With PBEsol, we obtain for the band of the bend of OH bonded to Hf (one mode per cell) at the reacting site after the step Hf-O-H* + ZnEt2 → Hf-O-ZnEt* + C2H6 (earlier: HfCl4 binds at O-H and loses Cl as HCl, then H2O replaces the grafted group's Cl with OH, releasing HCl (three times)) on α-cristobalite SiO2(101) surface with 4.9 single silanol groups per nm² (in-plane cell area of 1.6 nm²) (remark: not checked against measurements; another conformer than in r2SCAN+rVV10; the product may have lower forms; less sure, as it couples to atoms that were held) an infrared intensity per cell for polarization perpendicular to the surface of 13 km/mol.
With HSE06, we obtain for a C–La defect pair (C_O–La_Hf) in monoclinic hafnium oxide [P2_1/c] (charge 0, spin 1/2, on the O site with 4 Hf at a mean 2.20 Å, about C1 symmetry, nucleus: O with 4 Hf at 2.20 to 2.22 Å, 2.7 Å from the atom with the most spin) an integrated p spin density inside the atomic PAW sphere of 0.009 electrons.